Simulation summary

Task: estimate the r²SCAN+rVV10 result for a surface Pt atom (bonded to 9 Pt, and to Si of the adsorbate; 0.2 Å above the adsorbate-free surface's top heavy atom) beside the adsorbed product of the step SiH2Cl2 → SiH2Cl* + Cl* on bare Pt(111) slab (θ = 0.94 nm⁻²) (remark: the program warned about the relaxation's electronic state; the product may have lower forms).
Answer: smallest bond length d(Pt–Pt) 2.72 Å, largest bond length d(Pt–Pt) 2.89 Å and length of the Pt-Si bond to the adsorbed species 2.26 Å